Calculated properties

VRu3 (I4/mmm)
functional: optPBE-vdW
atomic volume: 13.8 A^3/atom

Mg5Zn (Amm2), (100) biaxial strain, ε = +3%
functional: LDA
DOS within ~0.2 eV of E_F: 0.353 states/eV per atom

Ga3N2As (I-4m2)
functional: LDA
single-crystal elastic constant C33: 169.3 GPa
single-crystal elastic constant C44: 79.23 GPa
ν_VRH: 0.298
empirically estimated Vickers hardness: 9.278 GPa
longitudinal wave velocity of the polycrystalline aggregate: 5.960 km/s
speed of sound (shear waves, polycrystal): 3.195 km/s

BaRh3Pb2 (P6/mmm)
functional: r2SCAN+SOC
DOS within ~0.2 eV of E_F: 0.404 states/eV per atom

Pt3SSe2Te3 (P3m1)
functional: HSEsol
DOS within ~0.2 eV of E_F: 0.194 states/eV per atom

C6HF5O (Cc)
functional: r2SCAN+D3(BJ)
electron effective mass m*: 0.65 mₑ

Ru4PtNi (Pm), ordered variant in Pm
functional: r²SCAN
unit cell dimension a: 2.705 Å
cell parameter along the b axis: 4.256 Å
c: 7.102 Å
density: 13.63 g/cc
average nearest-neighbor distance: 2.603 Å

parawollastonite-type cadmium metasilicate
functional: r²SCAN
electron effective mass m*: 0.39 mₑ

Mn2SnAl (P4/mmm)
functional: r²SCAN
remark: doubtful: it relaxed to a cell whose proportions differ from the given one's by over 8%
net magnetization: 1.68 μB per atom

SrEuPd2As2 (Imm2)
functional: HSE06
calculated energy band gap: 0.00 eV

MgHg2Zn2Se5 (C2221)
functional: PET-OMat-S (machine-learned potential)
minimum optical phonon frequency ω_min at the Γ point (imaginary modes negative): 20.12 cm-1

In4CuO7 (C2/m)
functional: PBEsol
minimum optical phonon frequency ω_min at the Γ point (imaginary modes negative): -123.5 cm-1

CaRh3Ga2 (P6/mmm)
functional: PET-MAD-S 1.6 (machine-learned potential)
single-crystal elastic constant C44: 71.81 GPa
ν_VRH: 0.285
longitudinal wave velocity of the polycrystalline aggregate: 5.320 km/s
speed of sound (shear waves, polycrystal): 2.916 km/s
Debye temperature from elastic constants: 375.4 K

RhPt3 (Pm-3m), +2.4% equibiaxial strain in (001), other strain components zero
functional: r²SCAN
remark: without LO-TO splitting
highest optical phonon frequency at Γ: 180 cm-1

zinc-blende InSb (F-43m)
functional: TPSS
calculated energy band gap: 0.00 eV
experiment: band gap 0.17 eV (ZnS type, 298 K)

Pb2Sn2MgSe5 (R3m), on the lattice of Pb2Sn2MgS5
functional: r²SCAN
DOS within ~0.2 eV of E_F: 0.030 states/eV per atom

Ca3Al2S5Se (R3)
functional: PBEsol
calculated energy band gap: 2.00 eV

1T-vanadium(IV) telluride, +1% axial strain in the [0001] direction
functional: LDA
DOS within ~0.2 eV of E_F: 0.843 states/eV per atom
average Fermi velocity: 2.830 10⁵ m/s
DOS spin polarization near E_F: -1.73 %
largest single-site spin moment (m_max): 0.460 μ_B
magneto-crystalline anisotropy energy (MAE) per volume (positive values favour an easy axis): -0.761 MJ/m³
m_L (most magnetic element): 0.000 μ_B

ScVTa2O8 (P2), (001) biaxial strain, ε = +3%
functional: HSE06
largest single-site spin moment (m_max): 1.861 μ_B

RuCo5Cu2 (P-6m2)
functional: LDA
DOS within ~0.2 eV of E_F: 0.945 states/eV per atom
DOS spin polarization near E_F: -31.80 %
largest single-site spin moment (m_max): 1.513 μ_B

Ba2BiAsO6 (Fm-3m)
functional: MACE-MPA-0 (machine-learned potential)
atomic volume: 15.1 A^3/atom

InLaS2 (R-3m)
functional: PBEsol
remark: without LO-TO splitting
highest optical phonon frequency at Γ: 303 cm-1

SrNiPb2 (Cmcm), at 4.5 GPa
functional: vdW-DF-cx
atomic volume: 24.4 A^3/atom

MgCu2WN4 (I-42m)
functional: PET-MAD-S 1.6 (machine-learned potential)
enthalpy of formation: -0.21 eV atom⁻¹